First-principles data

zinc blende Si0.5Ge0.5, Si-site Mn, an ordered alloy, charge +1, spin 1, about Td symmetry, nucleus: Mn with 4 Ge at 2.51 Å, part of the defect and with the most spin
functional: PBEsol on HSE06 geometries
remark: not checked against measurements; may be spin-contaminated
quadrupole coupling eQVzz/h of ⁵⁵Mn: 0.00 MHz

wurtzite GaN (P63mc), Mn on Ga's site next to P on N's site, charge +2, spin 1, about C3v symmetry, nucleus: Mn with 3 N at 1.80 Å and 1 P at 2.16 Å, part of the defect and with the most spin
functional: r2SCAN on HSE06 geometries
remark: not checked against measurements
quadrupole coupling eQVzz/h of ⁵⁵Mn: 15.2 MHz